Simulation summary

Formula	Theory	Remark	Result
abstraction SiCl(CH3)3(g) + F(g) → SiCl(CH2)(CH3)2(g) + HF(g)	r2SCAN-D4 on a saddle from the learned potential OrbMol-v2	not checked against measurements; DFT didn't confirm this saddle	electronic energy of the doublet transition state relative to the separated reactants -8.7 kJ/mol
the gas-phase abstraction MoI4 + CH3 → MoI3 + CH3I	ωB97M-V on a saddle from the learned potential OrbMol-v2	not checked against measurements; DFT didn't confirm this saddle	transition-state electronic energy relative to the separated reactants (quartet path) 5.3 kJ/mol
the gas-phase oxidative addition MoBr4 + CH3CH2I → Mo(C2H5)Br4I	r2SCAN-D4 on a saddle from the learned potential OrbMol-v2	not checked against measurements; DFT didn't confirm this saddle; backside and radical paths weren't searched	transition-state electronic energy relative to the separated reactants, triplet path 144.9 kJ/mol
the gas-phase protolysis PtCl2(CO)2 + CH3SH → Pt(CH3S)Cl(CO)2 + HCl	PBE0-D3(BJ) on a saddle from the learned potential OrbMol-v2	not checked against measurements; DFT didn't confirm this saddle	electronic energy change from the separated reactants to the transition structure on the singlet potential energy surface 29.7 kJ/mol